Simulation summary

Crystal & Space group & Functional & Remark & Result \\
\hline
tetragonal RuV & P4/nmm, No. 129 & DFT-PBEsol & - & in-plane ρ$_0$ × λ (⊥ c) 6.204 10⁻¹⁶ Ω m²; ρλ along the c-axis 11.21 10⁻¹⁶ Ω m² \\
tetragonal GaInNa$_2$S$_4$ & I-42m, No. 121 & PET-MAD-S 1.6 (machine-learned potential) & without LO-TO splitting & highest Γ-point phonon frequency 336 cm-1 \\